Computed values

Q: What does rev-vdW-DF2 give for Al(CH₃)Br on the (111) surface of molybdenum?
A: The shortest bond from adsorbate Al to surface Mo is 2.65 Å, the shortest bond from adsorbate Br to surface Mo is 2.63 Å, the shortest bond from adsorbate C to surface Mo is 2.28 Å, the Al-Br bond length within the adsorbate is 2.56 Å, the Al-C bond length within the adsorbate is 2.19 Å and the longest C-H bond length within the adsorbate is 1.12 Å.

Task: estimate the RPBE-D3//r²SCAN+rVV10 result for trisilylamine adsorbed on hydroxylated monoclinic HfO2(-111), with 2.3 terminal OH and 2.3 bridging OH per nm² (coverage 0.76 per nm², intact) (remark: not checked against measurements).
Answer: adsorption energy (negative if bound) -0.82 eV